DFT results

Task: estimate the r2SCAN+rVV10 result for a 6-atom Al cluster on monolayer 1T-HfS2 (lowest heaped or upright form).
Answer: shortest Al-Al distance within the cluster 2.52 Å, shortest distance to a surface S atom 2.35 Å, net Bader charge on the cluster 3.59 e, net Hirshfeld spin moment on the cluster 0.0 μB and adhesion energy against the free cluster frozen in this shape (positive if bound) 4.30 eV